First-principles data

| compound | space group | system | method | result |
|---|---|---|---|---|
| PdTl₆ | P4/mmm, no. 123 | - | LDA+SOC | volume 25.2 Å³/atom |
| AgGaOS | P2₁/c, no. 14 | - | GAM | volume 20.1 Å³/atom |
| YHf₃N₄ | P6₃/mmc, no. 194 | - | BEEF-vdW | volume 12.4 Å³/atom |
| TiNiCu4Al2 | Pmmm | +1% biaxial strain in the (010) plane | DFT (PBEsol) | volume 12.7 Å³/atom |
| Ga₄Al₂P₃As₃ | Pm, no. 6 | - | GFN1-xTB (tight binding) | volume 22.6 Å³/atom |
| Pb₃RuFe₂O₉ | P4/mmm, no. 123 | - | PBEsol+SOC | density of states within about 0.4 eV of the Fermi level 0.446 states/eV per atom; largest spin moment on one atom 2.808 μB; largest orbital moment on one atom, in size 0.033 μB |
| calcium tellurate | I4₁/a, no. 88 | - | DFT (PBEsol) | computed smallest direct gap 2.040 eV |
| trigonal barium silicide | P3̄m1, no. 164 | -3% [11̄00] uniaxial strain | DFT-LDA | density of states within about 0.2 eV of the Fermi level 0.348 states/eV per atom; mean Fermi velocity 6.062 10⁵ m/s; energy relative to the unstrained cell 6.379 meV/atom; uniaxial stress, positive in tension -2.834 GPa |